Computed values

Within HSE06, the (11-20) surface of Ti3AsSe3 [P63/m] (9.8 Å film) is found to have a theoretical energy gap of 0.00 eV. BaPbAlBiO₆ [F4̄3m] was studied in SG4, where its theoretical energy gap equals 0.00 eV. Within r2SCAN+rVV10, a (112̄0) slab of BaFeTeO₆ [P312] (5.1 Å slab) is found to have a theoretical energy gap of 1.66 eV. Within TASK, a (110) slab of intermetallic Ta₂WMn [P4/mmm] (8.8 Å slab) is found to have a theoretical energy gap of 0.00 eV. Within HSEsol, RhAu4 [I4/m] is found to have a theoretical energy gap of 0.00 eV. Within SG4, Cu₄ZnCdGe₂Te₈ [C2] is found to have a theoretical energy gap of 0.00 eV. Within HSEsol, a (100) slab of strontium palladium silicide SrPdSi₃ [I4mm] (8.5 Å slab) is found to have a theoretical energy gap of 0.00 eV. intermetallic AgAuPdSn [F4̄3m] was studied in HISS, where its theoretical energy gap equals 0.00 eV. Within HISS, a (010) slab of MgCdSSe [Cm] (4.2 Å slab) is found to have a theoretical energy gap of 4.05 eV. Within optPBE-vdW, a slab model of the (100) surface of Fr₄OCl₂ (ca. 14 Å thick, in the ordered crystal's own setting, outermost Fr sites occupied by Cs) is found to have a theoretical energy gap of 0.15 eV. A (101̄0) slab of intermetallic Mg₃Y₂Au₄ [P3̄m1] (8.2 Å slab) was studied in PBEsol, where its theoretical energy gap equals 0.00 eV. Within HSE06, lithium aluminate [R3m] is found to have a theoretical energy gap of 3.75 eV. The (010) surface of Pb4CdS5 [Immm] (11.7 Å film) was studied in PBEsol, where its theoretical energy gap equals 0.97 eV. Within HSE06, a (100) slab of hafnium silicide Hf₈Si [I4/mmm] (9.3 Å slab) is found to have a theoretical energy gap of 0.00 eV. the calcium aluminum oxide Ca₃AlO [Pm3̄m] was studied in HSE06, where its theoretical energy gap equals 0.00 eV. Within r²SCAN, 2H delafossite AuAlO₂ is found to have a theoretical energy gap of 0.99 eV. Within HSEsol, a slab model of the (100) surface of intermetallic NbNi₈ (around 11 Å thick, {110} surface in the parent cubic setting, substitutional Cu on the outermost Ni sites) is found to have a theoretical energy gap of 0.00 eV. Within ωB97X, the strontium magnesium sulfide SrMg₅S₆ [C2/m] is found to have a theoretical energy gap of 9.09 eV. Within PBEsol, intermetallic Ti₂In₂AgAl₃ [Pmmm] is found to have a theoretical energy gap of 0.00 eV. Within HSE06, a (100) film of Ca3Mg2Al7 (about 14 Å thick (on the ordered crystal's own axes), with Cd for the outermost Al) is found to have a theoretical energy gap of 0.00 eV. the hafnium tungsten carbide Hf₃WC₄ [C2/m] was studied in PBEsol, where its theoretical energy gap equals 0.00 eV. Au₂MgGeS₃Se [Cm] was studied in PBE0-1/3, where its theoretical energy gap equals 2.68 eV. A two-dimensional structure of Co₂AsTe₂ [P6₃/mmc] (4 layers thick) was studied in HSE03, where its theoretical energy gap equals 0.00 eV. A (112̄0) slab of lead sesquioxide [R3̄] (11.5 Å slab) was studied in LDA, where its theoretical energy gap equals 1.10 eV. A (112̄0) slab of ZrNbCAs [P3̄m1] (8.4 Å slab) was studied in HSE12s, where its theoretical energy gap equals 0.00 eV. A (101̄0) slab of intermetallic Hf₂V₃Fe [P6₃/mmc] (8.9 Å slab) was studied in HSE06, where its theoretical energy gap equals 0.00 eV. MgAsP [Pna21] was studied in GLLB-SC, where its theoretical energy gap equals 2.29 eV. The (001) surface of LaIrGe [P213] (12.9 Å film) was studied in PBEsol, where its theoretical energy gap equals 0.00 eV. Experimentally, bulk LaIrGe (tI12 (LaPtSi), I41md) has a band gap of 0 eV (a metal, no gap). Within r2SCAN+SOC, a (110) slab of intermetallic VPd₃Cu₂ [P4/mmm] (11.6 Å slab) is found to have a theoretical energy gap of 0.00 eV. Within HISS, a slab model of the (110) surface of strontium manganese zirconium nitride SrMnZrN₃ (ca. 9 Å thick, in the ordered crystal's own setting, outermost Sr sites occupied by Ba) is found to have a theoretical energy gap of 1.62 eV. W₂Si₃Ge [Amm2] was studied in TASK, where its theoretical energy gap equals 0.00 eV. A (100) slab of hafnium vanadium oxide HfVO₄ [C2/m] (18.1 Å slab) was studied in HSE06, where its theoretical energy gap equals 3.00 eV.